Calculated properties

| crystal | space group | method | result |
|---|---|---|---|
| β-cuprous iodide | P-3m1, #164 | r2SCAN+rVV10 | Cu 3d electron count per atom (filled states) 9.9; copper 3d band centre (filled states only, valence band top at zero) -1.77 eV; I 5p electron count per atom (filled states) 5.4; iodine 5p band centre (filled states only, valence band top at zero) -3.53 eV |
| hexagonal YFe6Sn6 | P6/mmm, #191 | DFT (r2SCAN) | Y 4d electron count per atom (filled states) 2.5; occupied Y 4d band center relative to the Fermi level -2.84 eV; Fe 3d electron count per atom (filled states) 6.8; occupied Fe 3d band center relative to the Fermi level -2.90 eV; Sn 5s electron count per atom (filled states) 1.4; occupied Sn 5s band center relative to the Fermi level -8.07 eV |
| monoclinic La4IrPS2 | P2/m, #10 | r2SCAN+rVV10 | P 3p electron count per atom (filled states) 3.8; occupied P 3p band center relative to the Fermi level -2.47 eV; S 3p electron count per atom (filled states) 4.6; occupied S 3p band center relative to the Fermi level -4.23 eV |
| monoclinic thallium metaphosphate | P2_1/c, #14 | DFT (r2SCAN) | Tl 6s electron count per atom (filled states) 1.9; thallium 6s band centre (filled states only, valence band top at zero) -2.12 eV; Tl 6p electron count per atom (filled states) 0.5; thallium 6p band centre (filled states only, valence band top at zero) -3.13 eV; P 3p electron count per atom (filled states) 1.2; phosphorus 3p band centre (filled states only, valence band top at zero) -5.87 eV |